First-principles data

1. tetragonal CaBi4O6Br2 in I4/mmm: rVV10 elastic constant C33 39.43 GPa, elastic constant C44 20.31 GPa, Poisson's ratio (Hill average) 0.255